{"compound": "one Mo atom on free-standing monolayer 1H-MoTe2 with one Te vacancy in the upper face", "system": "where it lands from above", "method": "r²SCAN+rVV10", "Bader charge on the Mo atom [e]": 0.37, "Hirshfeld spin moment of Mo [μ_B]": 0.00, "total magnetization [μ_B]": 0.0, "nearest-neighbour Mo-Mo distance [angstrom]": 2.42, "nearest-neighbor Mo–Te distance [angstrom]": 2.76}
{"compound": "added Mo atom in a-MgSiO3", "system": "charge +1, mean over cells", "method": "r2SCAN", "remark": "a learned potential made the glass; an electronic state is unsure", "Mo Bader charge, transition-state configuration of migration [e]": 0.97, "M_tot (migration transition state) [μ_B]": 4, "nearest-neighbor distance of Mo at the transition state of migration [angstrom]": 2.10, "E_strain(TS) of the amorphous host, migration [eV]": 2.01}